Calculated properties

| compound | space group | theory | remark | mixing enthalpy with respect to F-43m BeTe and F-43m MnTe [meV atom⁻¹] |
|---|---|---|---|---|
| manganese beryllium telluride (MnBe₅Te₆) | Cm | LDA | doubtful: it includes the strain energy of another functional's geometry | 7.897 |